Q: What does LAK on r2SCAN geometries give for a Zn atom (neighbours O at 1.91, 1.97, 1.97 and 2.02 Å; nearest metal Zn at 2.74 Å; 4.38 Å from the defect) at an O vacancy (charge +1; the missing O was bonded to 2 Ga and 1 Zn; nearest metals Ga at 1.7 Å, Ga at 1.7 Å, Zn at 2.2 Å, Zn at 2.7 Å and Zn at 3.6 Å) in amorphous gallium zinc oxide with an atomic Ga:Zn ratio of 1:2 (remark: not checked against measurements; a learned potential made the glass; the isotropic part lacks core polarization; this form is never the stable one in HSE06)?
A: The a_iso(⁶⁷Zn) is 5.0 MHz, the principal value of A(⁶⁷Zn) with the smallest magnitude is 4.1 MHz, the intermediate-magnitude ⁶⁷Zn A-tensor principal component is 4.2 MHz and the zinc-67 principal hyperfine parameter A of largest magnitude is 6.8 MHz.

Task: estimate the HSE06 on r2SCAN geometries result for a Zn atom (neighbours O at 1.95, 1.96 and 2.07 Å; nearest metal Ga at 2.96 Å; 2.04 Å from the defect) with the most spin in its sphere at an O vacancy (charge +1; the missing O was bonded to 1 In and 2 Zn; nearest metals Zn at 1.9 Å, Zn at 2.0 Å, In at 2.7 Å, Ga at 3.6 Å and Zn at 3.6 Å) in a-InGaZnO4 cooled at a rate of 270 × 10¹² K/s (remark: not checked against measurements; a learned potential made the glass; the isotropic part lacks core polarization; this form is never the stable one in HSE06).
Answer: a_iso(⁶⁷Zn) 296 MHz, principal value of A(⁶⁷Zn) with the smallest magnitude 286 MHz, intermediate-magnitude ⁶⁷Zn A-tensor principal component 288 MHz and zinc-67 principal hyperfine parameter A of largest magnitude 312 MHz

Q: What does LAK on r2SCAN geometries give for a Zn atom (neighbours O at 1.85, 1.90 and 1.99 Å; nearest metal Zn at 2.95 Å; 2.43 Å from the defect) at an O vacancy (charge +1; the missing O was bonded to 1 In, 1 Ga and 1 Zn; nearest metals In at 2.1 Å, Ga at 2.2 Å, Zn at 2.4 Å, Zn at 3.2 Å and Ga at 3.2 Å) in amorphous indium gallium zinc oxide with an atomic ratio of In:Ga:Zn = 1:3:6 (remark: not checked against measurements; a learned potential made the glass; it may ionize in a larger cell; the isotropic part lacks core polarization; this form is never the stable one in HSE06)?
A: The a_iso(⁶⁷Zn) is 7.0 MHz, the principal value of A(⁶⁷Zn) with the smallest magnitude is 3.9 MHz, the intermediate-magnitude ⁶⁷Zn A-tensor principal component is 6.0 MHz and the zinc-67 principal hyperfine parameter A of largest magnitude is 11.2 MHz.

Q: What does r2SCAN give for a Zn atom (neighbours O at 1.96, 1.97, 1.98 and 2.05 Å; H at 1.84 Å; nearest metal Zn at 2.89 Å; 1.84 Å from the defect) at interstitial H (charge 0; as H on metal; nearest metals Zn at 1.8 Å, Zn at 1.8 Å, Zn at 2.7 Å, Zn at 2.9 Å and Zn at 2.9 Å) in amorphous gallium zinc oxide with an atomic Ga:Zn ratio of 1:5 (remark: a learned potential made the glass; the isotropic part lacks core polarization; this form is never the stable one in HSE06)?
A: The a_iso(⁶⁷Zn) is -42.1 MHz, the principal value of A(⁶⁷Zn) with the smallest magnitude is -26.4 MHz, the intermediate-magnitude ⁶⁷Zn A-tensor principal component is -48.9 MHz and the zinc-67 principal hyperfine parameter A of largest magnitude is -50.9 MHz.

Task: estimate the HSE06 on r2SCAN geometries result for a Zn atom (neighbours O at 1.96, 1.96, 2.04 and 2.10 Å; H at 1.73 Å; nearest metal Zn at 2.85 Å; 1.73 Å from the defect) at interstitial H (charge 0; as H on metal; nearest metals Zn at 1.7 Å, Zn at 2.1 Å, Zn at 2.8 Å, Zn at 3.0 Å and Zn at 3.1 Å) in amorphous In-Zn oxide (In:Zn = 1:3) (remark: a learned potential made the glass; the structure isn't a minimum in HSE06; the isotropic part lacks core polarization; this form is never the stable one in HSE06).
Answer: a_iso(⁶⁷Zn) -30.5 MHz, principal value of A(⁶⁷Zn) with the smallest magnitude -5.8 MHz, intermediate-magnitude ⁶⁷Zn A-tensor principal component -37.9 MHz and zinc-67 principal hyperfine parameter A of largest magnitude -47.7 MHz

Q: What does LAK on r2SCAN geometries give for a Zn atom (neighbours O at 1.93, 1.97 and 2.03 Å; nearest metal Ga at 2.77 Å; 1.91 Å from the defect) at an O vacancy (charge +1; the missing O was bonded to 2 Ga and 2 Zn; nearest metals Ga at 1.9 Å, Zn at 1.9 Å, Zn at 2.5 Å, Zn at 3.0 Å and Ga at 3.1 Å) in amorphous gallium zinc oxide with an atomic Ga:Zn ratio of 1:1 (remark: not checked against measurements; a learned potential made the glass; the isotropic part lacks core polarization; this form is never the stable one in HSE06)?
A: The a_iso(⁶⁷Zn) is 122 MHz, the principal value of A(⁶⁷Zn) with the smallest magnitude is 114 MHz, the intermediate-magnitude ⁶⁷Zn A-tensor principal component is 117 MHz and the zinc-67 principal hyperfine parameter A of largest magnitude is 134 MHz.